Computed values

amorphous SiO₂ surface bearing 4.1 OH per square nanometer, etch step (*O)SiCl3 + HCl(g) + H2O(g) → *OH + H2O(g) + SiCl4(g) (HCl breaking the last Si-O back bond, with H2O as the proton's relay; once the site has reacted with 2 HCl), 1.45 nm² slab cell, reaction at the Si with starting bonds of 1.61 Å to O and 2.01, 2.03 and 2.04 Å to Cl, of which the 1.61 Å one is cleaved
functional: HSE06-D3(BJ)//r2SCAN+rVV10 with a ωB97M-V cluster correction
remark: not checked against measurements; a proton is already shared or passed in the adsorbed state; one patch of a glass that a learned potential made; one site of one small amorphous model; the surface is metastable, as it has a lower form
ΔE_ads of the co-adsorbed reactant pair (negative if favorable): -0.95 eV